formula & symmetry & system & functional & result \\
\hline
orthorhombic K$_{2}$MnS$_{2}$ & Ibam, no. 72 & (010) slab, outermost layer K, subsurface S & r²SCAN+rVV10 & local moment on the manganese atoms nearest the surface 4.03 μB \\
Ruddlesden-Popper Sr$_{2}$CoO$_{4}$ & - & (001) slab, outermost layer O, subsurface Sr & DFT-r2SCAN & local moment on the cobalt atoms nearest the surface 1.71 μB \\
zircon-type europium(III) arsenate & - & (101) slab, outermost layer Eu, subsurface 2 O & DFT-r2SCAN & local moment on the europium atoms nearest the surface 5.99 μB \\
orthorhombic GdAl & Pbcm, no. 57 & (110) slab, outermost layer Gd, subsurface Gd and Gd & DFT-r2SCAN & local moment on the gadolinium atoms nearest the surface 7.44 μB \\
Heusler Cu$_{2}$MnSn & - & (111) slab, outermost layer half a layer of Sn, subsurface Cu & DFT-r2SCAN & local moment on the manganese atoms nearest the surface 4.03 μB \\
low-temperature Co$_{3}$Sn$_{2}$ & - & (100) slab, outermost layer Sn, subsurface Co & DFT-r2SCAN & local moment on the cobalt atoms nearest the surface 1.81 μB \\
orthorhombic Mn(OH)Cl & Pnma, no. 62 & (101) slab, outermost layer Cl, subsurface Cl & r²SCAN+U+rVV10 & local moment on the manganese atoms nearest the surface 4.19 μB \\
triclinic NbVF$_{6}$ & P$\bar{1}$, no. 2 & (011) slab, outermost layer F, subsurface 2 F & r²SCAN+U & local moment on the vanadium atoms nearest the surface 2.22 μB; local moment on the niobium atoms nearest the surface 0.46 μB \\
trinickel diborate kotoite & - & (011) slab, outermost layer O, subsurface NiO & r²SCAN+U & local moment on the nickel atoms nearest the surface 1.63 μB \\
Gd2NCl3 & Pbcn & (100) surface, ending in Cl over Gd & DFT-r2SCAN & local moment on the gadolinium atoms nearest the surface 6.83 μB \\
triclinic AgRhF$_{6}$ & P$\bar{1}$, no. 2 & (010) slab, outermost layer F, subsurface 2 F & DFT-r2SCAN & local moment on the rhodium atoms nearest the surface 0.71 μB; local moment on the silver atoms nearest the surface 0.42 μB \\
monoclinic EuMoO$_{4}$F & P2$_{1}$/c, no. 14 & (100) slab, outermost layer O, subsurface half a layer of O, Mo, O and O & DFT-r2SCAN & local moment on the europium atoms nearest the surface 5.93 μB \\